DFT results

HSE06 gives the (112̄0) surface plane of Cu₂InScO₄ (copper indium scandium oxide) (P3̄m1, no. 164) (d_slab = 4.9 Å) an ionization potential of 4.9 eV.
HSE06 predicts that a sheet of MgCdCl4 (C2/m) (1 layer) has an ionization potential of 8.9 eV.
HSE06 gives rock-salt strontium oxide (001) (d_slab = 15.6 Å) an ionization potential of 4.5 eV.
r2SCAN+rVV10 gives magnesium metasilicate ilmenite (101̄1) (d_slab = 7.9 Å) an ionization potential of 5.8 eV.
r²SCAN predicts that the (11-20) surface of MgPbSeTe (R3m) (6.4 Å film) has an ionization potential of 4.8 eV.
PBE+D3(BJ) gives a two-dimensional crystal of InGa₅Te₅Se (Cm, no. 8) (2L) (remark: doubtful) an ionization potential of 5.1 eV.
PW91 gives a two-dimensional crystal of Bi₃SbTe₆ an ionization potential of 5.4 eV.
r²SCAN predicts that Ga₃AsSb₂ (100) (Imm2, no. 44) (d_slab = 8.6 Å) has an ionization potential of 4.9 eV.
PBE predicts that a two-dimensional crystal of CdZnCl₄ (cadmium zinc chloride) (P2/m, no. 10) (3L) has an ionization potential of 7.8 eV.
PBEsol gives the (110) surface of zinc-blende AlP (F-43m) (3.9 Å film) an ionization potential of 6.1 eV.
PBE predicts that SnGeN₂ (010) (Ima2, no. 46) (d_slab = 11.7 Å) has an ionization potential of 4.4 eV.
HSE06@PBE predicts that a two-dimensional crystal of MoTe₄Br (P1̄, no. 2) (2L) has an ionization potential of 5.2 eV.
HSE06 predicts that the (10-10) surface of wurtzite CdTe (P63mc) (16.2 Å film) has an ionization potential of 5.8 eV. Experiment gives CdTe (phase not stated) an ionisation energy of 5.78 eV (p-type, quoted as hole affinity).
r²SCAN predicts that Ga₂AlP₂As (112̄0) (P3m1, no. 156) (d_slab = 3.9 Å) has an ionization potential of 5.9 eV.
LDA gives the (0001) surface plane of sapphire (alumina) (d_slab = 8.7 Å) an ionization potential of 7.1 eV.
PW91 gives zirconium titanate (100) (I4̄m2, no. 119) (d_slab = 9.7 Å) an ionization potential of 6.4 eV.
r²SCAN predicts that MgCdSTe (112̄0) (R3m, no. 160) (d_slab = 8.6 Å) has an ionization potential of 6.1 eV.
HSE03 gives the (100) surface plane of Sc₃InN₄ (scandium indium nitride) (I4/mmm, no. 139) (d_slab = 11.3 Å) an ionization potential of 4.4 eV.
HSE06@PBE predicts that sodium tetrathiostannate (001) (P4̄2₁c, no. 114) (d_slab = 13.9 Å) has an ionization potential of 6.7 eV.
HSE06 gives a (111) film of SrF2 (about 10 Å thick, with Cl for the outermost F) an ionization potential of 9.6 eV.
PBE0@PBE gives a two-dimensional crystal of BiSbSeTe₂ an ionization potential of 5.6 eV.
PBEsol gives the (11-20) surface of InGaNAs (P3m1) (5.6 Å film) an ionization potential of 5.1 eV.
PBEsol predicts that Zn₅Se₂Te₃ (112̄0) (R3m, no. 160) (d_slab = 4.2 Å) has an ionization potential of 5.5 eV.
rev-vdW-DF2 gives a two-dimensional crystal of ZrSn₂S₆ (zirconium tin sulfide) (C2/m, no. 12) (2L) an ionization potential of 6.7 eV.